Task: estimate the HISS result for delta-YH₂ (space group Fm3̄m).
Answer: D(E) averaged from about 0.4 eV below to about 0.4 eV above E_F 0.180 states/eV per atom

Q: What does r2SCAN+SOC give for Br1 Lu1 Mo1 O4 (space group P1̄) (+0.8% uniaxial strain along [001])?
A: The calculated band gap E_g is 2.43 eV.